Computed values

| formula | space group | system | functional | γ_surf [J m⁻²] |
|---|---|---|---|---|
| Ga4Au4Sr3(114) surface | Immm, orthorhombic | - | r²SCAN | 0.73 |
| Zr2VAl3 | R-3m | (10-11) surface | r²SCAN | 1.93 |
| Ag2Au2In | C2/c | (22-1) surface | r²SCAN | 0.84 |
| CeMgGa3 | I-4m2 | (114) surface | r2SCAN+rVV10 | 1.12 |